* trigonal Nb1 P2 Sb2 Ti3 (space group P3m1, No. 156): HSE06 calculated band gap 0.0 eV